First-principles data

Crystal	Space group	System	Method	Remark	Vacuum work function [eV]
VPd	-	(001) film, about 12 Å thick	r²SCAN	-	4.83
intermetallic AgCu$_4$	P4/nmm, No. 129	(001) slab, film thickness 17.1 Å	HSE12s	doubtful	4.35
intermetallic RhCu	I4$_1$/amd, No. 141	(100) slab, film thickness 11.1 Å	GGA-PBEsol	-	5.12
intermetallic V$_6$Au	-	(10$\bar{1}$0)-oriented slab, slab thickness ca. 10 Å, Miller indices {541} in the underlying cubic lattice, Mn substitution at the outermost V positions	GGA-PBEsol	-	4.59
SnAs (tin monoarsenide)	-	(10$\bar{1}$0)-oriented slab, thickness ≈ 10 Å, Au substituted for the outermost As	HSE06	-	4.19
intermetallic Pd$_6$Ag$_5$Bi	Cmmm, No. 65	(010) slab, film thickness 12.5 Å	r2SCAN+rVV10	-	4.66
TiNb	P4/mmm	(110) surface, 7.2 Å film	GGA-PBEsol	-	4.81
BaSrF$_2$ (barium strontium fluoride)	R$\bar{3}$m, No. 166	(11$\bar{2}$0) slab, film thickness 6.6 Å	HISS+SOC	-	2.08